According to MACE-MPA-0 (machine-learned potential), Li3Ga (Fm-3m) (+1% uniaxial strain along [111], other dimensions held) has a strain energy E_s of 0.286 meV per atom and a uniaxial tensile stress (negative in compression) of 0.556 GPa.
According to PBE, Ge2CO6 (C222) (at 2.5 GPa) (remark: doubtful) has a hole conductivity effective mass (directional harmonic mean) of 3.263 m_e.
According to PBE, vacancy-ordered double perovskite cesium hexachlorotitanate has a Poisson's ratio (Voigt–Reuss–Hill average) of 0.287, a polycrystalline longitudinal sound velocity of 2.204 km s⁻¹, a transverse wave speed c_T in a polycrystalline solid of 1.206 km s⁻¹ and a Debye temperature derived from elastic moduli of 124.7 K.
According to PBEsol, lanthanum lutetium oxide (LaLuO3) (P3m1) (uniaxial strain ∥ [11-20]: -0.75%) has a strain energy E_s of 0.031 meV per atom and a uniaxial tensile stress (negative in compression) of -0.109 GPa.
According to PBEsol, bismuth oxyselenide (Bi2O2Se) (I4/mmm) (uniaxial strain ∥ [001]: +3%) (remark: without LO-TO splitting) has a maximum zone-center phonon frequency (no LO-TO splitting) of 434 cm^-1.
At the r²SCAN+D3(BJ) level, bismuth disulfide (BiS2) (C2/m) shows a volume per atom of 24.0 A^3/atom.
At the PET-OMat-S (machine-learned potential) level, BaMoP2O8 (C2/m) (+1% biaxial strain in the (001) plane) shows a strain energy E_s of 1.186 meV per atom and an avg. in-plane stress (+ = tension) of 1.262 GPa.
At the PET-OMat-S+D3(BJ) (machine-learned potential) level, TiGeSiN4 (Cm) shows a formation energy per atom of -0.83 eV atom⁻¹.